Relaxed structures from a DFT study of the reaction N-H* + Fe(iPr-amd)2 → N-Fe(iPr-amd)* + HiPr-amd (first ligand exchange; iPr-amd = N,N'-diisopropylacetamidinato) on β-Si3N4(0001) with 6.0 NH2 and 6.0 NH per nm²

They can include metastable forms and reference structures, such as a clean host or a free molecule. Learned potentials proposed many of the starting structures, and made any amorphous part.

A slab (C8FeH61N71Si45, net moment 2 μB), relaxed in r2SCAN+rVV10 with the first 60 atoms held:
186
Lattice="13.1581 0 0 -6.5791 11.3953 0 0 0 30" pbc="T T F"
H 10.907 0.976 6
H 6.859 1.361 6
H 1.971 1.461 6
H 4.328 4.775 6
H 0.28 5.159 6
H 8.55 5.26 6
H -2.251 8.573 6
H 6.859 8.958 6
H 1.971 9.058 6
H 4.546 1.866 6.36
H -0.657 2.727 6.36
H 9.269 3.005 6.359
H -2.033 5.664 6.36
H 5.922 6.525 6.36
H 2.689 6.803 6.359
H 4.546 9.463 6.36
H -0.657 10.323 6.36
H -3.89 10.602 6.359
N 8.772 0 7.197
Si 10.487 0.212 7.197
Si 7.731 1.379 7.197
Si 1.52 2.207 7.197
N -0.203 2.392 7.197
N 4.609 2.426 7.197
N 8.752 2.779 7.197
N 2.193 3.798 7.197
Si 3.908 4.011 7.197
Si 1.152 5.177 7.197
Si 8.099 6.006 7.197
N -1.97 6.225 7.197
N 6.376 6.191 7.197
N 2.173 6.577 7.197
N -4.386 7.597 7.197
Si -2.672 7.809 7.197
Si 7.731 8.975 7.197
Si 1.52 9.804 7.197
N -0.203 9.989 7.197
N 4.609 10.023 7.197
N -4.406 10.375 7.197
N 4.386 0 8.649
N 10.985 1.02 8.649
N 1.97 1.372 8.649
N 6.783 1.406 8.649
Si 5.059 1.591 8.649
Si -1.152 2.42 8.649
Si 9.251 3.586 8.649
N -2.193 3.799 8.649
N 4.406 4.818 8.649
N 0.203 5.205 8.649
N 8.549 5.171 8.649
Si -1.52 5.389 8.649
Si 5.427 6.218 8.649
Si 2.672 7.384 8.649
N 4.386 7.597 8.649
N -2.173 8.617 8.649
N 1.97 8.969 8.649
N 6.782 9.003 8.649
Si 5.059 9.188 8.649
Si -1.152 10.017 8.649
Si -3.908 11.183 8.649
N 8.772 0 10.116
Si 10.49 0.201 10.099
Si 7.736 1.387 10.107
Si 1.505 2.211 10.1
N -0.221 2.398 10.097
N 4.619 2.414 10.097
N 8.758 2.793 10.095
N 2.19 3.801 10.13
Si 3.913 3.996 10.1
Si 1.157 5.191 10.103
Si 8.086 6.006 10.099
N -1.959 6.217 10.099
N 6.361 6.183 10.095
N 2.186 6.586 10.094
N 8.77 7.594 10.12
Si -2.669 7.804 10.097
Si 7.736 8.982 10.098
Si 1.505 9.805 10.09
N -0.221 9.985 10.104
N 4.624 10.013 10.095
N -4.406 10.388 10.098
Si 2.683 7.401 11.546
N -2.209 8.623 11.549
N 2.023 8.984 11.522
Si 5.077 9.18 11.548
Si -3.907 11.207 11.547
N 4.383 0.003 11.638
N 10.986 1.005 11.552
N 1.957 1.39 11.558
N 6.798 1.403 11.561
Si 5.084 1.577 11.556
Si -1.173 2.412 11.555
Si 9.238 3.6 11.558
N 4.407 4.797 11.557
N 0.216 5.233 11.563
N 8.532 5.179 11.555
Si -1.507 5.396 11.566
Si 5.421 6.196 11.555
N 6.793 8.987 11.55
Si -1.148 10.005 11.602
N -2.198 3.807 11.659
N 4.399 7.589 11.657
N -0.171 2.416 12.941
N 4.564 2.45 12.937
N 8.722 2.741 12.938
N 6.413 6.193 12.948
N 2.199 6.532 12.949
Si 1.501 9.844 12.934
N 4.587 10.066 12.932
N -4.449 10.344 12.924
Si 10.468 0.235 13.017
Si 1.522 2.224 13.01
Si 3.9 4.016 13.017
Si 1.146 5.174 13.023
Si 8.108 5.997 13.019
N -2.023 6.27 12.955
Si -2.714 7.828 12.981
Si 7.709 8.966 13.018
N -0.165 9.926 12.956
N 8.772 0 13.134
Si 7.711 1.363 13.054
N 2.193 3.805 13.18
N 8.747 7.596 13.165
H 9.453 2.734 13.646
H -0.511 3.093 13.622
H -2.443 5.632 13.631
H 2.999 6.397 13.571
H 6.06 6.855 13.635
H 4.262 1.81 13.664
H 4.341 9.437 13.687
H -4.122 10.782 13.775
N 10.875 1.096 14.444
N 4.328 4.92 14.432
N 0.142 5.097 14.426
N 8.68 5.189 14.437
H 1.964 7.982 14.365
N -2.188 8.686 14.441
N 2.007 1.385 14.461
N 6.745 8.93 14.455
N 1.76 8.976 14.453
H -2.622 9.603 14.518
N 6.89 1.425 14.553
H 6.187 2.143 14.65
H 8.357 4.247 14.607
H 5.311 5.094 14.588
H -0.476 5.88 14.592
H 11.812 1.387 14.66
Fe -0.252 9.091 14.712
H 6.16 9.728 14.656
H 1.366 0.68 14.802
H 6.549 0.549 14.942
H 10.268 1.017 15.245
H 2.222 2.016 15.222
H 2.315 9.413 15.177
H 3.872 4.611 15.279
H 0.63 4.841 15.274
H 8.637 5.745 15.28
H -2.478 8.171 15.272
H 7.237 8.619 15.282
H 4.226 0.645 15.822
H 1.023 6.949 16.289
N -1.242 10.467 16.441
N -0.276 8.471 16.555
H -3.962 10.349 16.633
C 4.425 0.149 16.783
H -1.02 5.961 17.248
C 0.56 7.44 17.153
C -0.924 9.454 17.213
H 2.362 0.561 17.325
H 6.021 1.523 17.268
C -3.53 11.105 17.297
H 2.256 8.759 17.45
C 5.055 1.223 17.677
H 4.41 2.106 17.725
C -0.218 6.341 17.885
C 1.725 7.975 17.994
H 0.444 5.508 18.135
H 2.434 7.173 18.216
H -3.49 10.686 18.303
H 5.212 0.875 18.699
C -1.286 9.326 18.677
H -0.664 6.697 18.814
H -2.186 8.714 18.786
H 1.403 8.398 18.947
H -1.478 10.294 19.129
H -0.498 8.837 19.243

A slab (C8FeH61N71Si45, net moment 2 μB), relaxed in r2SCAN+rVV10 with the first 60 atoms held:
186
Lattice="13.1581 0 0 -6.5791 11.3953 0 0 0 30" pbc="T T F"
H 10.907 0.976 6
H 6.859 1.361 6
H 1.971 1.461 6
H 4.328 4.775 6
H 0.28 5.159 6
H 8.55 5.26 6
H -2.251 8.573 6
H 6.859 8.958 6
H 1.971 9.058 6
H 4.546 1.866 6.36
H -0.657 2.727 6.36
H 9.269 3.005 6.359
H -2.033 5.664 6.36
H 5.922 6.525 6.36
H 2.689 6.803 6.359
H 4.546 9.463 6.36
H -0.657 10.323 6.36
H -3.89 10.602 6.359
N 8.772 0 7.197
Si 10.487 0.212 7.197
Si 7.731 1.379 7.197
Si 1.52 2.207 7.197
N -0.203 2.392 7.197
N 4.609 2.426 7.197
N 8.752 2.779 7.197
N 2.193 3.798 7.197
Si 3.908 4.011 7.197
Si 1.152 5.177 7.197
Si 8.099 6.006 7.197
N -1.97 6.225 7.197
N 6.376 6.191 7.197
N 2.173 6.577 7.197
N -4.386 7.597 7.197
Si -2.672 7.809 7.197
Si 7.731 8.975 7.197
Si 1.52 9.804 7.197
N -0.203 9.989 7.197
N 4.609 10.023 7.197
N -4.406 10.375 7.197
N 4.386 0 8.649
N 10.985 1.02 8.649
N 1.97 1.372 8.649
N 6.783 1.406 8.649
Si 5.059 1.591 8.649
Si -1.152 2.42 8.649
Si 9.251 3.586 8.649
N -2.193 3.799 8.649
N 4.406 4.818 8.649
N 0.203 5.205 8.649
N 8.549 5.171 8.649
Si -1.52 5.389 8.649
Si 5.427 6.218 8.649
Si 2.672 7.384 8.649
N 4.386 7.597 8.649
N -2.173 8.617 8.649
N 1.97 8.969 8.649
N 6.782 9.003 8.649
Si 5.059 9.188 8.649
Si -1.152 10.017 8.649
Si -3.908 11.183 8.649
N 8.774 0.002 10.121
Si 10.492 0.204 10.1
Si 7.733 1.386 10.108
Si 1.511 2.21 10.102
N -0.218 2.396 10.101
N 4.613 2.418 10.098
N 8.759 2.792 10.103
N 2.188 3.802 10.121
Si 3.91 4.004 10.097
Si 1.156 5.191 10.1
Si 8.087 6.003 10.1
N -1.963 6.214 10.101
N 6.363 6.183 10.093
N 2.183 6.588 10.094
N 8.772 7.591 10.12
Si -2.669 7.803 10.097
Si 7.736 8.979 10.096
Si 1.507 9.806 10.088
N -0.215 9.983 10.098
N 4.623 10.015 10.094
N -4.405 10.383 10.095
N 4.388 4.821 11.545
Si 2.683 7.4 11.545
N -2.204 8.626 11.545
N 2.019 8.983 11.522
N 6.788 8.971 11.542
Si 5.079 9.177 11.544
Si -3.901 11.194 11.55
N 10.995 1.008 11.555
N 1.978 1.39 11.557
N 6.79 1.396 11.566
Si 5.063 1.577 11.557
Si -1.156 2.413 11.567
Si 9.24 3.596 11.571
N 0.213 5.237 11.559
N 8.532 5.173 11.559
Si -1.509 5.401 11.572
Si 5.42 6.201 11.552
Si -1.147 10.012 11.589
N -2.192 11.392 11.597
N -2.194 3.804 11.679
N 4.397 7.592 11.655
N 4.558 2.444 12.943
N 6.414 6.196 12.946
Si 1.501 9.842 12.931
N -0.164 9.963 12.949
N 4.593 10.06 12.932
N -4.43 10.341 12.934
Si 10.479 0.227 13.01
Si 7.713 1.347 13.035
Si 1.554 2.231 13.01
N -0.149 2.411 12.96
N 8.725 2.732 12.966
Si 3.912 4.014 13.006
Si 1.153 5.177 13.011
Si 8.111 6.01 13.014
N -2.014 6.284 12.962
N 2.193 6.546 12.956
Si -2.71 7.843 12.983
Si 7.716 8.977 13.006
N 2.205 3.821 13.131
N 2.205 11.39 13.13
N 8.751 7.604 13.153
H 9.502 2.66 13.624
H -0.472 3.127 13.612
H -2.444 5.651 13.637
H 2.996 6.4 13.572
H 6.064 6.865 13.629
H 5.132 2.137 13.739
H 4.362 9.429 13.69
H -4.509 11.004 13.717
H 1.911 7.973 14.347
N 10.883 1.119 14.429
N 1.949 1.328 14.445
N 4.345 4.899 14.43
N 0.152 5.073 14.416
N 8.698 5.207 14.43
N -2.211 8.763 14.418
N 6.747 8.941 14.445
H -2.68 9.67 14.387
N 6.74 1.415 14.467
N 1.732 8.973 14.453
H 11.841 1.386 14.591
H 8.428 4.244 14.56
H 5.327 5.089 14.575
H -0.477 5.846 14.589
H 6.194 9.765 14.635
Fe -0.277 9.134 14.703
H 2.859 1.508 14.846
H 6.517 0.537 14.933
H 7.008 2.114 15.146
H 1.245 1.335 15.17
H 2.306 9.379 15.18
H 10.388 0.879 15.275
H 3.907 4.555 15.274
H 0.648 4.815 15.258
H 8.619 5.739 15.285
H -2.54 8.301 15.265
H 7.278 8.679 15.265
H 4.398 0.824 15.92
H 0.892 6.926 16.253
N -0.331 8.504 16.544
N -1.192 10.555 16.481
H -3.926 10.594 16.571
C 4.521 0.262 16.857
H -1.218 6.018 17.145
C 0.439 7.414 17.124
C -0.94 9.497 17.22
C -3.472 11.268 17.302
H 2.474 0.761 17.376
H 6.178 1.503 17.485
H 2.2 8.624 17.481
C 5.173 1.255 17.828
C -0.407 6.333 17.806
H 4.587 2.177 17.882
H 0.206 5.457 18.035
C 1.615 7.861 17.999
H 2.273 7.015 18.214
H -3.483 10.777 18.275
H -0.849 6.679 18.741
H -2.262 8.748 18.739
C -1.34 9.333 18.671
H 5.256 0.858 18.841
H 1.3 8.28 18.955
H -0.582 8.798 19.237
H -1.511 10.29 19.155

A slab (C8FeH61N71Si45, net moment 4 μB), relaxed in r2SCAN+rVV10 with the first 60 atoms held:
186
Lattice="13.1581 0 0 -6.5791 11.3953 0 0 0 30" pbc="T T F"
H 10.907 0.976 6
H 6.859 1.361 6
H 1.971 1.461 6
H 4.328 4.775 6
H 0.28 5.159 6
H 8.55 5.26 6
H -2.251 8.573 6
H 6.859 8.958 6
H 1.971 9.058 6
H 4.546 1.866 6.36
H -0.657 2.727 6.36
H 9.269 3.005 6.359
H -2.033 5.664 6.36
H 5.922 6.525 6.36
H 2.689 6.803 6.359
H 4.546 9.463 6.36
H -0.657 10.323 6.36
H -3.89 10.602 6.359
N 8.772 0 7.197
Si 10.487 0.212 7.197
Si 7.731 1.379 7.197
Si 1.52 2.207 7.197
N -0.203 2.392 7.197
N 4.609 2.426 7.197
N 8.752 2.779 7.197
N 2.193 3.798 7.197
Si 3.908 4.011 7.197
Si 1.152 5.177 7.197
Si 8.099 6.006 7.197
N -1.97 6.225 7.197
N 6.376 6.191 7.197
N 2.173 6.577 7.197
N -4.386 7.597 7.197
Si -2.672 7.809 7.197
Si 7.731 8.975 7.197
Si 1.52 9.804 7.197
N -0.203 9.989 7.197
N 4.609 10.023 7.197
N -4.406 10.375 7.197
N 4.386 0 8.649
N 10.985 1.02 8.649
N 1.97 1.372 8.649
N 6.783 1.406 8.649
Si 5.059 1.591 8.649
Si -1.152 2.42 8.649
Si 9.251 3.586 8.649
N -2.193 3.799 8.649
N 4.406 4.818 8.649
N 0.203 5.205 8.649
N 8.549 5.171 8.649
Si -1.52 5.389 8.649
Si 5.427 6.218 8.649
Si 2.672 7.384 8.649
N 4.386 7.597 8.649
N -2.173 8.617 8.649
N 1.97 8.969 8.649
N 6.782 9.003 8.649
Si 5.059 9.188 8.649
Si -1.152 10.017 8.649
Si -3.908 11.183 8.649
Si 10.487 0.199 10.097
Si 7.738 1.386 10.102
Si 1.506 2.208 10.1
N -0.219 2.394 10.094
N 4.617 2.412 10.096
N 8.76 2.79 10.092
N 2.191 3.798 10.128
Si 3.912 3.994 10.098
Si 1.159 5.19 10.099
Si 8.086 6.008 10.099
N -1.959 6.219 10.098
N 6.359 6.187 10.097
N 2.185 6.587 10.096
N -4.384 7.596 10.123
Si -2.664 7.808 10.104
Si 7.737 8.981 10.097
Si 1.499 9.804 10.093
N -0.226 9.981 10.114
N 4.621 10.011 10.093
N -4.4 10.385 10.098
N 2.191 11.393 10.114
N 10.985 1.004 11.547
Si -1.173 2.408 11.548
N 2.002 8.984 11.531
N 6.79 8.99 11.547
Si 5.073 9.18 11.547
Si -3.898 11.2 11.548
N 4.391 0 11.647
N 1.959 1.38 11.555
N 6.799 1.413 11.555
Si 5.084 1.578 11.555
Si 9.243 3.601 11.551
N -2.195 3.804 11.648
N 4.402 4.797 11.555
N 0.215 5.224 11.553
N 8.528 5.175 11.551
Si -1.505 5.391 11.559
Si 5.413 6.198 11.556
Si 2.669 7.401 11.555
N -2.197 8.616 11.57
Si -1.133 10.003 11.631
N 4.389 7.59 11.663
N -0.174 2.405 12.933
N 4.56 2.449 12.936
N 8.735 2.746 12.933
N 6.404 6.184 12.949
N 4.59 10.068 12.931
N -4.43 10.325 12.924
Si 10.469 0.236 13.012
Si 7.724 1.371 13.033
Si 1.517 2.215 13.004
Si 3.893 4.017 13.013
Si 1.137 5.16 13.014
Si 8.099 5.987 13.016
N -2.021 6.255 12.95
N 2.173 6.53 12.955
Si -2.723 7.806 12.989
Si 7.708 8.959 13.012
Si 1.5 9.84 12.954
N -0.17 9.946 13.011
N 8.772 0.005 13.126
N 8.735 7.584 13.147
N 2.189 3.796 13.173
H 4.219 1.807 13.645
H 9.471 2.73 13.635
H -0.512 3.087 13.611
H -2.432 5.61 13.625
H 2.964 6.411 13.591
H 6.057 6.85 13.636
H 4.298 9.432 13.664
H -4.079 10.752 13.771
N 10.874 1.1 14.44
N 1.998 1.372 14.448
N 4.314 4.919 14.432
N 0.115 5.039 14.4
N 8.677 5.186 14.436
N 6.745 8.924 14.449
N 6.891 1.457 14.531
H 1.993 8.028 14.459
N -2.229 8.555 14.523
N 1.874 9.035 14.472
H 6.181 2.176 14.58
H 8.362 4.241 14.606
H 5.295 5.099 14.591
H -0.476 5.831 14.616
H 6.139 9.709 14.639
H 11.813 1.383 14.659
H 6.49 0.575 14.835
H 1.367 0.651 14.772
H -2.815 9.35 14.766
Fe -0.292 9.278 14.945
H 2.503 9.484 15.122
H 10.266 1.02 15.24
H 2.218 1.985 15.221
H 0.59 4.715 15.23
H 3.858 4.601 15.276
H 8.627 5.743 15.279
H -2.36 7.876 15.271
H 7.228 8.615 15.281
H 4.443 0.666 15.755
H 1.289 6.521 16.109
H -3.339 11.049 16.552
C 4.048 0.37 16.729
N 0.073 8.022 16.687
N -0.874 10.014 16.869
H 6.676 1.181 17.026
C 0.93 6.915 17.067
H 3.62 1.254 17.211
H -0.703 5.493 17.173
H 2.705 8.131 17.318
C -0.374 8.961 17.51
C -1.434 11.145 17.582
C 0.189 5.757 17.745
H 0.83 4.871 17.811
C 2.197 7.313 17.834
C 6.211 0.792 17.933
H 2.888 6.467 17.885
H 5.772 1.627 18.486
H -1.9 10.812 18.521
H 6.996 0.354 18.551
H -0.129 6.004 18.76
H 1.996 7.635 18.856
C -0.373 8.876 19.018
H 0.006 7.926 19.375
H -1.392 8.994 19.394
H 0.223 9.678 19.457

A slab (C8FeH61N71Si45, net moment 4 μB), relaxed in r2SCAN+rVV10 with the first 60 atoms held:
186
Lattice="13.1581 0 0 -6.5791 11.3953 0 0 0 30" pbc="T T F"
H 10.907 0.976 6
H 6.859 1.361 6
H 1.971 1.461 6
H 4.328 4.775 6
H 0.28 5.159 6
H 8.55 5.26 6
H -2.251 8.573 6
H 6.859 8.958 6
H 1.971 9.058 6
H 4.546 1.866 6.36
H -0.657 2.727 6.36
H 9.268 3.005 6.359
H -2.033 5.664 6.36
H 5.922 6.525 6.36
H 2.69 6.803 6.359
H 4.546 9.463 6.36
H -0.657 10.323 6.36
H -3.89 10.602 6.359
N 8.772 0 7.197
Si 10.487 0.212 7.197
Si 7.731 1.378 7.197
Si 1.52 2.207 7.197
N -0.203 2.392 7.197
N 4.609 2.426 7.197
N 8.752 2.779 7.197
N 2.193 3.798 7.197
Si 3.908 4.011 7.197
Si 1.152 5.177 7.197
Si 8.099 6.006 7.197
N -1.97 6.225 7.197
N 6.376 6.19 7.197
N 2.173 6.577 7.197
N -4.386 7.597 7.197
Si -2.672 7.809 7.197
Si 7.731 8.975 7.197
Si 1.52 9.804 7.197
N -0.203 9.989 7.197
N 4.609 10.023 7.197
N -4.406 10.375 7.197
N 4.386 0 8.649
N 10.985 1.02 8.649
N 1.97 1.372 8.649
N 6.782 1.406 8.649
Si 5.059 1.591 8.649
Si -1.152 2.42 8.649
Si 9.251 3.586 8.649
N -2.193 3.798 8.649
N 4.406 4.818 8.649
N 0.203 5.205 8.649
N 8.549 5.171 8.649
Si -1.52 5.39 8.649
Si 5.427 6.218 8.649
Si 2.672 7.384 8.649
N 4.386 7.597 8.649
N -2.173 8.617 8.649
N 1.97 8.969 8.649
N 6.782 9.003 8.649
Si 5.059 9.188 8.649
Si -1.152 10.017 8.649
Si -3.908 11.183 8.649
N 8.772 -0.001 10.128
Si 10.493 0.196 10.101
Si 7.738 1.386 10.097
Si 1.503 2.209 10.098
N -0.222 2.395 10.094
N 4.614 2.413 10.092
N 8.754 2.794 10.096
N 2.193 3.798 10.134
Si 3.915 3.999 10.102
Si 1.159 5.188 10.1
Si 8.089 6.006 10.104
N -1.962 6.213 10.097
N 6.364 6.188 10.095
N 2.186 6.583 10.089
N -4.383 7.597 10.139
Si -2.659 7.806 10.107
Si 7.737 8.985 10.103
Si 1.502 9.801 10.103
N -0.221 9.992 10.102
N 4.624 10.009 10.097
N -4.402 10.386 10.091
N 1.945 1.372 11.549
N 6.786 1.415 11.546
Si 5.066 1.579 11.547
Si 2.677 7.398 11.545
N 1.974 8.969 11.542
Si -3.908 11.198 11.543
N 4.38 -0.001 11.636
N 10.988 0.997 11.555
Si -1.175 2.407 11.551
Si 9.233 3.595 11.565
N 4.424 4.792 11.56
N 0.213 5.215 11.554
N 8.531 5.176 11.565
Si -1.507 5.38 11.554
Si 5.424 6.203 11.559
N 4.395 7.591 11.647
N -2.164 8.61 11.563
N 6.799 9.019 11.564
Si 5.075 9.182 11.562
Si -1.13 10.016 11.605
N 10.952 3.796 11.652
N -0.166 2.436 12.926
N 4.548 2.436 12.937
N 8.732 2.707 12.946
N -2.012 6.247 12.943
N 6.431 6.227 12.943
N 2.201 6.492 12.915
N 4.562 10.04 12.95
N -4.397 10.32 12.93
Si 10.472 0.217 13.018
Si 7.719 1.323 12.996
Si 1.522 2.21 13.002
Si 3.898 4.016 13.018
Si 1.149 5.152 13.011
Si 8.125 6.014 13.027
Si -2.671 7.821 13.006
Si 7.726 8.962 13.026
Si 1.501 9.782 13.01
N -0.166 10.043 12.985
N 2.195 3.788 13.182
N -4.371 7.608 13.204
N 2.192 11.375 13.177
H 4.106 1.799 13.6
H 9.506 2.636 13.609
H -0.499 3.116 13.608
H -2.451 5.616 13.615
H 2.962 6.439 13.591
H 6.086 6.904 13.623
H 4.102 9.414 13.614
H -3.672 10.364 13.638
N 10.917 1.15 14.404
N 6.68 1.308 14.422
N 2.035 1.356 14.416
H 6.017 2.078 14.416
N 4.347 4.91 14.427
N 0.154 5.087 14.423
N 8.694 5.176 14.428
H 1.83 7.919 14.354
N 2.079 8.901 14.386
N 6.733 8.901 14.436
H 1.633 0.435 14.531
H 11.895 1.374 14.515
H 8.4 4.217 14.545
H -0.542 5.808 14.542
N -2.102 8.658 14.458
H 6.025 9.613 14.547
H 5.324 5.131 14.551
H -1.158 8.343 14.679
Fe -0.769 10.675 14.76
H 1.703 9.315 15.234
H 10.502 0.849 15.274
H 7.227 1.307 15.279
H 1.917 1.896 15.263
H 3.924 4.589 15.287
H 0.654 4.906 15.282
H 8.625 5.697 15.291
H -2.685 8.448 15.262
H 7.217 8.707 15.301
H -3.846 10.54 15.775
H 2.811 10.775 16.045
H 3.744 1.573 16.315
N 0.854 10.793 16.548
N -1.376 10.793 16.716
H 8.934 1.642 16.899
C -3.781 10.379 16.851
H -3.673 9.306 17.035
C 2.246 10.868 16.98
H -4.72 10.707 17.304
C -0.188 10.88 17.343
C 3.757 1.261 17.361
H 2.464 8.747 17.355
C -2.596 11.142 17.426
C 9.228 0.83 17.57
H 10.313 0.88 17.698
H 2.814 1.552 17.835
C 2.721 9.69 17.84
H 4.569 1.795 17.859
H 3.808 9.723 17.95
H 8.775 1.026 18.542
H -2.518 10.857 18.483
H 2.284 9.687 18.839
C -0.134 11.04 18.845
H 5.954 0.567 19.161
H 0.882 11.053 19.216
H -0.661 10.213 19.326

A slab (C8FeH61N71Si45, net moment 4 μB), relaxed in r2SCAN+rVV10 with the first 60 atoms held:
186
Lattice="13.1581 0 0 -6.5791 11.3953 0 0 0 30" pbc="T T F"
H 10.907 0.976 6
H 6.859 1.361 6
H 1.971 1.461 6
H 4.328 4.775 6
H 0.28 5.159 6
H 8.55 5.26 6
H -2.251 8.573 6
H 6.859 8.958 6
H 1.971 9.058 6
H 4.546 1.866 6.36
H -0.657 2.727 6.36
H 9.268 3.005 6.359
H -2.033 5.664 6.36
H 5.922 6.525 6.36
H 2.69 6.803 6.359
H 4.546 9.463 6.36
H -0.657 10.323 6.36
H -3.89 10.602 6.359
N 8.772 0 7.197
Si 10.487 0.212 7.197
Si 7.731 1.378 7.197
Si 1.52 2.207 7.197
N -0.203 2.392 7.197
N 4.609 2.426 7.197
N 8.752 2.779 7.197
N 2.193 3.798 7.197
Si 3.908 4.011 7.197
Si 1.152 5.177 7.197
Si 8.099 6.006 7.197
N -1.97 6.225 7.197
N 6.376 6.19 7.197
N 2.173 6.577 7.197
N -4.386 7.597 7.197
Si -2.672 7.809 7.197
Si 7.731 8.975 7.197
Si 1.52 9.804 7.197
N -0.203 9.989 7.197
N 4.609 10.023 7.197
N -4.406 10.375 7.197
N 4.386 0 8.649
N 10.985 1.02 8.649
N 1.97 1.372 8.649
N 6.782 1.406 8.649
Si 5.059 1.591 8.649
Si -1.152 2.42 8.649
Si 9.251 3.586 8.649
N -2.193 3.798 8.649
N 4.406 4.818 8.649
N 0.203 5.205 8.649
N 8.549 5.171 8.649
Si -1.52 5.39 8.649
Si 5.427 6.218 8.649
Si 2.672 7.384 8.649
N 4.386 7.597 8.649
N -2.173 8.617 8.649
N 1.97 8.969 8.649
N 6.782 9.003 8.649
Si 5.059 9.188 8.649
Si -1.152 10.017 8.649
Si -3.908 11.183 8.649
N 8.767 0.002 10.119
Si 10.488 0.207 10.103
Si 7.738 1.396 10.099
Si 1.505 2.208 10.103
N -0.218 2.396 10.097
N 4.608 2.41 10.093
N 8.76 2.796 10.099
N 2.19 3.799 10.13
Si 3.909 3.997 10.1
Si 1.155 5.188 10.105
Si 8.088 6.006 10.103
N -1.961 6.212 10.097
N 6.362 6.185 10.094
N 2.179 6.588 10.094
N -4.382 7.597 10.129
Si -2.662 7.798 10.104
Si 7.742 8.985 10.1
Si 1.507 9.808 10.093
N -0.219 9.984 10.101
N 4.61 10.01 10.092
N -4.398 10.39 10.097
N 10.976 1.019 11.547
N 6.787 1.433 11.544
N 1.968 8.972 11.542
Si 5.075 9.169 11.536
N 1.956 1.382 11.559
Si 5.069 1.589 11.556
Si -1.165 2.408 11.56
Si 9.248 3.605 11.565
N 4.405 4.796 11.555
N 0.214 5.224 11.561
N 8.531 5.178 11.559
Si -1.505 5.389 11.562
Si 5.417 6.194 11.552
Si 2.669 7.391 11.555
N 4.388 7.582 11.642
N -2.169 8.599 11.563
N 6.796 8.999 11.551
Si -1.156 9.998 11.571
Si -3.91 11.203 11.558
N -2.192 3.802 11.656
N -2.187 11.39 11.662
N -0.172 2.386 12.95
N 4.553 2.453 12.938
N 6.419 6.207 12.939
N -2.021 6.257 12.943
N 4.556 10.048 12.89
N -4.418 10.331 12.938
Si 10.511 0.243 13.036
Si 7.712 1.381 13.005
Si 1.525 2.209 13.026
N 8.74 2.747 12.956
Si 3.886 4.023 13.018
Si 1.133 5.171 13.031
Si 8.115 6.005 13.024
N 2.168 6.539 12.952
Si -2.691 7.826 13.026
Si 7.723 8.965 13.014
Si 1.561 9.841 12.972
N -0.141 9.988 12.964
N 8.775 0.031 13.095
N 2.181 3.804 13.182
N 8.76 7.598 13.184
H 4.128 1.82 13.615
H 9.488 2.67 13.646
H -2.425 5.621 13.629
H 2.928 6.457 13.626
H 6.04 6.836 13.641
H -3.667 10.286 13.627
H -0.448 10.72 13.612
H -0.546 2.99 13.678
H 4.732 9.551 13.752
N 6.701 1.226 14.392
N 2.109 1.39 14.433
N 4.328 4.93 14.429
N 0.137 5.098 14.439
N 8.679 5.189 14.435
N -2.271 8.74 14.429
N 6.733 8.948 14.447
H 6.008 1.943 14.545
H 2.877 8.536 14.457
N 2.105 9.19 14.531
H 1.791 0.443 14.583
N 10.764 0.849 14.59
H 8.391 4.233 14.585
H 5.317 5.071 14.585
H -0.522 5.848 14.587
H -1.306 8.996 14.565
H 6.353 9.834 14.757
H 11.69 1.112 14.901
H 1.377 8.684 15.025
H 7.178 8.49 15.231
H 7.195 1.002 15.251
H 2.048 1.934 15.283
H 3.879 4.601 15.274
H 0.628 4.865 15.29
H 8.665 5.722 15.293
H -2.713 8.448 15.289
Fe 2.933 11.066 15.554
H 7.313 2.98 16.208
H 4.378 8.139 16.233
H 9.887 2.971 16.252
H 1.99 7.578 16.976
N 8.701 0.782 17.239
C 7.29 2.813 17.287
C 9.794 2.962 17.34
C 4.605 8.347 17.282
H 5.412 9.082 17.307
N 2.958 10.119 17.375
H 6.416 2.199 17.516
H 10.711 2.526 17.743
H 9.712 3.993 17.699
H 4.957 7.42 17.742
C 8.575 2.135 17.756
H 7.171 3.784 17.774
C 2.252 7.845 18.003
C 3.374 8.886 18.005
C 2.481 11.173 18.033
H 2.557 6.931 18.521
H 1.355 8.235 18.489
H 8.548 2.118 18.853
H 3.667 9.065 19.049
C 2.371 11.213 19.537
H 8.109 0.433 19.851
H 2.233 10.214 19.944
H 9.856 0.236 19.985
